Simulation summary

r2SCAN predicts that KNa2YCl6 [#146] has an E_f of -2.36 eV/atom.

SCAN predicts that AlNbO4 [#13] (remark: doubtful: it includes the strain energy of another functional's geometry) has an E_f of -3.18 eV/atom.

r2SCAN predicts that Mg3Ru2Ag [#123] has an E_f of 0.04 eV/atom.

PBEsol predicts that MgLaCu2 [#166] has an E_f of -0.13 eV/atom.

PBEsol gives BaMg2SeS2 [#71] an E_f of -1.64 eV/atom.

r2SCAN gives MnFe2CuN [#123] an E_f of -0.12 eV/atom.

LDA predicts that Sn7Ge3Pb2 [P3m1] has an E_f of 0.10 eV/atom.

r2SCAN gives AgMnCdAlO4 [I-4] an E_f of -1.80 eV/atom.

HSE06 predicts that TlGa3Al2Sb6 [#156] has an E_f of -0.18 eV/atom.

AM05 gives Sc2GeSe [#166] an E_f of -1.26 eV/atom.

PBEsol predicts that PdPtNi2GeSi [#99] has an E_f of -0.60 eV/atom.

RPA@r²SCAN gives CdSnSeO6 [#149] an E_f of -1.21 eV/atom.

r2SCAN gives titanite-type CaGe2O5 [#15] an E_f of -2.28 eV/atom.

PBEsol gives TaVSn2 [#44] an E_f of -0.02 eV/atom.

PBEsol predicts that In2Ga4NP4As [P1] has an E_f of -0.27 eV/atom.

r²SCAN+D4 gives Ga2Se3 [#8] an E_f of -0.68 eV/atom. As measured, Ga2Se3 (phase not stated) has a formation enthalpy of -406 kJ/mol (298 K, emf cell).

SCAN+rVV10 gives BaTiF6 [Cmme] an E_f of -3.91 eV/atom.

rev-vdW-DF2 predicts that Hg3SSe2 [#15] (remark: doubtful: it includes the strain energy of another functional's geometry) has an E_f of -0.13 eV/atom.

r2SCAN gives NaAlSe2 [I-42d] an E_f of -1.23 eV/atom.

PET-OMAD-S (machine-learned potential) predicts that Sn3SSe2 [#15] has an E_f of -0.45 eV/atom.

PET-OMAD-S (machine-learned potential) gives CsHf2N3 [#164] an E_f of -1.45 eV/atom.

SCAN gives Y3RhIn2Al3 [#189] an E_f of -0.82 eV/atom.

HSE06 gives ordered GaTe0.5Se0.5 [#166] an E_f of -0.29 eV/atom.

SevenNet-0 (machine-learned potential) gives spinel Mg2SiO4 an E_f of -2.78 eV/atom. Experiment gives it a formation enthalpy of -2133 kJ/mol (γ, 298 K).